{"formula": "Ti2NbVO8", "sg": "P1", "xc": "r²SCAN", "net magnetic moment [μB/atom]": 0.17}
{"formula": "trigonal FeCoNi", "sg": "#156", "case": "(11-20)-oriented surface, 3.8-Å-thick slab", "xc": "PW91", "net magnetic moment [μB/atom]": 1.81}
{"formula": "tetragonal Mg2Pr", "sg": "#141", "xc": "r²SCAN", "net magnetic moment [μB/atom]": 0.84}
{"formula": "hexagonal Mn3Sn", "sg": "#194", "case": "(0001)-oriented surface, 4.2-Å-thick slab", "xc": "PBE", "net magnetic moment [μB/atom]": 2.31}
{"formula": "rock-salt MnO", "sg": "Fm-3m", "xc": "PBE", "remark": "not the ground state", "net magnetic moment [μB/atom]": 2.39}
{"formula": "orthorhombic HfZrTi2VN5", "sg": "#44", "xc": "vdW-DF-cx", "net magnetic moment [μB/atom]": 0.05}
{"formula": "orthorhombic NbMn", "sg": "#65", "case": "(0 1 0)-oriented surface, 13.4-Å-thick slab", "xc": "LDA", "net magnetic moment [μB/atom]": 0.09}
{"formula": "TiVO4", "sg": "P-421m", "case": "(100) surface, 6.9 Å film", "xc": "PBE", "net magnetic moment [μB/atom]": 0.17}
{"formula": "CrFe2", "case": "(10-10) surface slab, thickness ≈ 10 Å, indexed as {211} in the underlying cubic cell, Mn substituted for the outermost Fe", "xc": "PBE", "remark": "doubtful", "net magnetic moment [μB/atom]": 1.28}
{"formula": "hexagonal Mn2SbBi", "sg": "#187", "case": "(11-20)-oriented surface, 4.2-Å-thick slab", "xc": "PBE", "net magnetic moment [μB/atom]": 1.62}
{"formula": "HfV3O8", "sg": "Pmmm", "xc": "LDA", "net magnetic moment [μB/atom]": 0.25}
{"formula": "tetragonal NbFeZn2", "sg": "#123", "case": "(1 1 0)-oriented surface, 7.7-Å-thick slab", "xc": "PBEsol", "net magnetic moment [μB/atom]": 0.63}
{"formula": "HgBa2CoO4", "sg": "P4/mmm", "xc": "WC", "net magnetic moment [μB/atom]": 0.24}
{"formula": "CrO2", "case": "(001) film, about 7 Å thick", "xc": "PBE", "net magnetic moment [μB/atom]": 0.67}
{"formula": "bcc nickel", "xc": "LDA", "net magnetic moment [μB/atom]": 0.32, "observed": "Ni (bcc, Im-3m): saturation moment per atom = 0.52 μB (film, grown on GaAs(100), thickness up to 3.5 nm)"}
{"formula": "CrNiTe2", "sg": "Imm2", "case": "(010) surface, 17.1 Å film", "xc": "PBE", "net magnetic moment [μB/atom]": 0.82}